monoclinic HfO2, Y_{Hf}-Cu_{i} pair, charge +1, spin 1/2, about C1 symmetry, nucleus: Cu with 4 O at 1.90 to 1.92 Å and 2 Hf at 2.55 Å, part of the defect and with the most spin
functional: HSE06
remark: not checked against measurements
quadrupole coupling eQVzz/h of ⁶³Cu: 16.1 MHz
field-gradient asymmetry η: 0.27